formula & case & functional & remark & result \\
\hline
cyclo[C(CH)CCCHCH] adsorbed on Al-terminated D023-ZrAl3(110) & - & RPBE//rev-vdW-DF2 & the same calculation in rev-vdW-DF2 missed its lab check & formation energy (against CH4(g) and H2(g)) 8.79 eV \\
AlH(CH3) adsorbed on Al/Ni-terminated NiAl(110) precovered with 2.4 dmap per nm² & 1.64 nm² cell, dmap: 1-dimethylamino-2-propoxide & r2SCAN+rVV10//rev-vdW-DF2 & the same calculation in rev-vdW-DF2 missed its lab check on clean surfaces; the layer has a lower arrangement that the search missed & formation energy (against Al(s) and CH4(g)) -1.23 eV \\
N on O's site near the interface of amorphous Al2O3 on amorphous InGaZnO4 & 0.6 Å into the amorphous InGaZnO4 from interface 2, at a site bonded to 1 Al + 1 Ga + 1 In, Fermi level at the VBM of amorphous InGaZnO4, against N2 molecules and O2 molecules & DFT-r2SCAN & one site in one model; not converged with the cell's size; not checked against measurements & formation energy (charge +1) 3.68 eV \\
N on O's site near the interface of amorphous Al2O3 on amorphous InGa3Zn2O8 & 5.2 Å into the amorphous Al2O3 from interface 1, at a site bonded to 4 Al, Fermi level at the VBM of amorphous InGa3Zn2O8, against N2 molecules and O2 molecules & HISS & one site in one model; not checked against measurements & formation energy (charge 0) 5.35 eV; formation energy (charge -1) 8.25 eV \\
NiCp adsorbed on Al-terminated Ni2Al3(10-11) & - & optB88-vdW//rev-vdW-DF2 & the same calculation in rev-vdW-DF2 missed its lab check & formation energy (against Ni(s), CH4(g) and H2(g)) 3.50 eV \\
Cu(cyclo[CCH2CH2CHCHCH2CH2CH])(hfac) adsorbed on Al/Cu-terminated θ-CuAl2(101) & hfac: hexafluoroacetylacetonate & RPBE//rev-vdW-DF2 & the same calculation in rev-vdW-DF2 missed its lab check & formation energy (against Cu(s), CH4(g), H2O(g), HF(g) and H2(g)) 21.38 eV \\
V_Ge near the HfO2/Ge(001) interface & interface 1, HfO2 against the upper (001) face of Ge, 1.8 Å into the Ge, site bonded to 4 Ge, Fermi level set to the Ge valence-band maximum, relative to Ge & DFT-HSE06 & one site in one model; the defect moves or rebonds away from this site; includes a wider rearrangement of the stack; not checked against measurements & formation energy (charge +4) -2.31 eV; formation energy (charge +3) -2.35 eV; formation energy (charge +2) -2.31 eV \\
near-interface oxygen vacancy at SiO2/4H-SiC(1-100) & 5.5 Å into the amorphous SiO2 from interface 1, at a site bonded to 2 Si, Fermi level at the VBM of 4H-SiC, against O2 molecules & DFT-r2SCAN & one site in one model; not checked against measurements & formation energy (charge +2) 6.03 eV; formation energy (charge +1) 6.35 eV; formation energy (charge 0) 6.22 eV \\
SiH2I adsorbate on the Si-terminated (011) surface of PtSi (axis setting b < a < c) precovered with 6.3 I atoms per nm² & lateral cell area: 1.58 nm² & optB88-vdW//rev-vdW-DF2 & the same calculation in rev-vdW-DF2 missed its lab check on clean surfaces; the surface itself rearranges & formation energy (against SiH4(g), HI(g) and H2(g)) -0.58 eV; change in adsorption energy from the clean surface (positive if weaker) 1.23 eV \\
interstitial H near the interface of amorphous Al2O3 on ZnO(11-20) & 4.2 Å into the amorphous Al2O3 from interface 2, bonded to 1 O at charge +1, bonded to 1 Al at charge -1, Fermi level at the VBM of ZnO, against H2 molecules & DFT-r2SCAN & one site in one model; includes a wider rearrangement of the stack; not checked against measurements & formation energy (charge -1) 2.87 eV \\
interstitial O near the interface of SiO2 on Si0.75Ge0.25(110) strained to Si & 3.3 Å into the amorphous SiO2 from interface 1, bonded to 2 Si at charge 0, bonded to 2 Si at charge -2, Fermi level at the VBM of Si0.75Ge0.25, against O2 molecules & DFT-HSE06 & one site in one model; its rebonding leaves an atom further out short of a bond; not checked against measurements & formation energy (charge -1) -1.81 eV \\
Rh(CO) adsorbed on Si-terminated MnP-type RhSi(011) (axes b < a < c) precovered with 2.5 Cl per nm² & lateral cell area: 1.58 nm² & RPBE//rev-vdW-DF2 & the same calculation in rev-vdW-DF2 missed its lab check on clean surfaces & formation energy (against Rh(s), CH4(g), H2O(g) and H2(g)) 1.52 eV; change in adsorption energy from the clean surface (positive if weaker) 0.01 eV \\
interstitial O in amorphous In-Ga-O with an In/Ga atomic ratio of 1/5 & site where it relaxes to a peroxide ion at charge 0, O bonded to Ga (2.00, 2.02 Å) and its partner O to Ga (1.86 Å), In (2.52 Å), E_F at the conduction band bottom, against ½O2 & DFT-HSE06 & a learned potential made the glass; not checked against measurements, and a related check on crystals missed; one site in one model; includes a lasting rearrangement of the glass & formation energy (charge -2) -1.66 eV \\
atomic O adsorbed on Rh(111) precovered with 6.0 P per nm² & 1.01 nm² cell & r2SCAN+rVV10//rev-vdW-DF2 & the same calculation in rev-vdW-DF2 missed its lab check on clean surfaces; the slab's lower magnetic state isn't used & formation energy (against H2O(g) and H2(g)) -0.03 eV; change in adsorption energy from the clean surface (positive if weaker) -0.20 eV \\
OH on Al/Co-terminated CoAl(110) with 13.2 preadsorbed O atoms/nm² & lateral cell area: 0.91 nm² & optB88-vdW//rev-vdW-DF2 & the same calculation in rev-vdW-DF2 missed its lab check on clean surfaces; the surface itself rearranges; the layer rearranges into a higher form than its reference, and a lower one may exist; an adsorbed state may be short-lived; may include a further rebuilding of the surface & formation energy (against H2O(g) and H2(g)) -1.84 eV; change in adsorption energy from the clean surface (positive if weaker) -0.91 eV \\
interstitial H in amorphous Ga-Sn-O with an Ga/Sn atomic ratio of 1/1 & averaged over sites, E_F = CBM, ½H2 reference & DFT-HSE06 & a learned potential made the glass; not checked against measurements; some of its traps are shallow in r2SCAN, and may ionise in a larger cell & formation energy (charge -1) 0.05 eV \\
interstitial Cl in amorphous Ga-Zn-O with an Ga/Zn atomic ratio of 2/1 & site where it sits as a chloride ion in charge state -1, Cl bonded to two Zn atoms at 2.31 and 2.40 Å, E_F at the CBM, relative to ½Cl2 & HSE06 (relaxed in HSE06) & a learned potential made the glass; not checked against measurements; one site in one model & formation energy (charge -1) -1.33 eV \\
SiBr2N(CH3)2 on a C54 TiSi2(131) surface terminated by both Si and Ti atoms (indexed with a < b < c) & - & r2SCAN+rVV10//rev-vdW-DF2 & the same calculation in rev-vdW-DF2 missed its lab check; a bond is so stretched that an adsorbate may be little more than its pieces; some starts fell apart, so it may be short-lived & formation energy (against CH4(g), NH3(g), SiH4(g), HBr(g) and H2(g)) -2.40 eV \\
Si-for-C substitution in the near-interface region of the Al2O3/4H-SiC(0001) stack & 0.5 Å into the 4H-SiC from interface 2, the C face, (000-1), of 4H-SiC against Al2O3, at a site bonded to 1 O + 3 Si, Fermi level at the VBM of 4H-SiC, against Si and graphite & HISS & one site in one model; not converged with the cell's size; not checked against measurements & formation energy (charge +1) 0.24 eV \\
SiICH3/ScSi(010) (Sc/Si-terminated, axis convention c < a < b) & - & r2SCAN+rVV10//rev-vdW-DF2 & the same calculation in rev-vdW-DF2 missed its lab check; some starts fell apart, so it may be short-lived & formation energy (against CH4(g), SiH4(g), HI(g) and H2(g)) -0.11 eV \\
V_P near the Al2O3/InP(001) interface with In termination & 1.9 Å into the InP from interface 2, the lower cation-terminated (001) face of InP against Al2O3, at a site bonded to 4 In, Fermi level at the VBM of InP, against black P & HISS & one site in one model; not checked against measurements & formation energy (charge -1) 4.36 eV; formation energy (charge -2) 6.49 eV; formation energy (charge -3) 8.53 eV \\
adsorbed atomic H on Al-terminated RuAl(100) precovered with 5.6 × 10¹⁴ I atoms/cm² & lateral cell area: 1.07 nm² & RPBE//rev-vdW-DF2 & the same calculation in rev-vdW-DF2 missed its lab check on clean surfaces & formation energy (against H2(g)) -0.04 eV; change in adsorption energy from the clean surface (positive if weaker) 0.12 eV \\
Si vacancy near the interface in a HfO2/SiO2/Si(110) stack & 0.8 Å into the Si from interface 1, the upper (110) face of Si against SiO2, at a site bonded to 1 O + 3 Si, Fermi level at the VBM of Si, against Si & DFT-HSE06 & one site in one model; not checked against measurements & formation energy (charge +2) 2.29 eV \\
Rh(CO)2/RhAl(110) adsorption system (Al/Rh-terminated, 5.9 Al(CH3)/nm² preadsorbed) & lateral cell area: 1.01 nm² & rev-vdW-DF2 & this method missed its lab check on clean surfaces & formation energy (against Rh(s), CH4(g), H2O(g) and H2(g)) 2.18 eV; change in adsorption energy from the clean surface (positive if weaker) -0.05 eV \\